Calculated properties

Compound; Symmetry; System; Method; Remark; Result; experimental value
Pb2SnSeTe2; Imm2; (100) surface, 4.4 Å film; HSE; -; calculated minimum direct band gap 1.491 eV; -
Ga2AlInO6; Cm; Zn substituting for Ga (4-fold site), 1 in 6; HSE06+D3(BJ); -; "calculated maximum bandgap in the neighbourhood of the Fermi energy 2.903 eV; calculated energy separation between the highest filled and lowest empty states 0.489 eV; total spin moment per cell 1 μB; highest spin magnetic moment among all atomic sites 0.435 μB"; -
GaTlSeTe; R3m, no. 160; nanosheet, 1 ML; PBE+D3(BJ); -; "mean NN distance 2.661 angstrom; thickness t measured between outermost atomic centres 5.320 angstrom; unit-cell parameter a 4.069 angstrom"; -
scacchite (MnCl2); R-3m; sheet, 1 layer; DFT-LDA; "not the ground state; doubtful: it includes the strain energy of another functional's geometry"; ΔHf -0.99 eV/atom; -
In3GaP4; Cm; (010) surface, 10.2 Å film; r²SCAN; -; conduction band minimum below the vacuum level 3.77 eV; -
GaK₃O₃; C2/m, no. 12; point defect Sr(K) (6-fold site), 1-in-12 replacement; PBE+D3(BJ); -; substitution energy E_sub -0.06 eV; -
1T-SnSe₂; -; nanosheet, 2-layer slab; PBE+D3; -; conduction band minimum below the vacuum level 5.45 eV; SnSe2 (P-3m1): electron affinity 5.18 eV (n-type)
Ge₃N₄; P31c, no. 159; point defect C(N) (site 3 of 4), 1-in-16 replacement; DFT-LDA; -; "total spin moment per cell 1 μB; highest spin magnetic moment among all atomic sites 0.801 μB"; -
rock-salt LiBr; -; -; r²SCAN; -; "average electronic part of the relative permittivity 3.216; polarization-averaged long-wavelength refractive index 1.793; optical birefringence (extraordinary minus ordinary) 0.000"; electronic permittivity 3.16 (NaCl structure, 290 K), refractive index 1.752 (long-wavelength limit, n infinity)
WMo4; Fmmm; (010) surface, 4.4 Å film; PET-OMAD-S (machine-learned potential); -; specific surface energy 2.98 J/m^2; -
wurtzite InN(112̄0); -; film thickness 9.0 Å; GGA-PBE; -; conduction band minimum below the vacuum level 4.95 eV; InN (P63mc): electron affinity 5.8 eV (approximate value)
IrNiCuAl3; P4mm; (110) surface, 6.3 Å film; BLYP; doubtful: it includes the strain energy of another functional's geometry; specific surface energy 1.00 J/m^2; -
Al₂Ga₂SiO₈; Cm, no. 8; -; SevenNet-0+D3(BJ) (machine-learned potential); -; "Voigt–Reuss–Hill shear modulus 86.05 GPa; polycrystalline Young's modulus (Hill) 220.9 GPa; Poisson's ratio (Voigt–Reuss–Hill average) 0.284"; -
zircon-type HfSiO₄; -; point defect Ta(Hf), 1-in-6 replacement; GGA-PBE; -; "unit-cell parameter a 6.627 angstrom; unit-cell parameter c 5.988 angstrom; ⟨d⟩ from the doped site to its 8 NNs 2.180 angstrom; atomic volume change ΔΩ/Ω0 -0.102 %"; -
NiCoGeSi(010); Pmc2₁, no. 26; film thickness 11.6 Å; GGA-PBEsol; -; specific surface energy 2.41 J/m^2; -
Ba4Sr; -; (100) film, about 11 Å thick ({210} on the underlying cubic axes); revPBE; -; WF 0.56 eV; -